When a Pca2_1 HfO2 (101) slab in vacuum (8 cation layers) (polar axis c, with 3 HF taken up on each face per 36 Å² cell) is calculated with r2SCAN+rVV10 (remark: not checked against measurements; the bare film is only metastable; it may have no barrier to the lower form; sensitive to the arrangement of H; only metastable), the shift in bulk-based ionization potential from the bare-slab value (averaged over both surfaces) is 0.35 eV.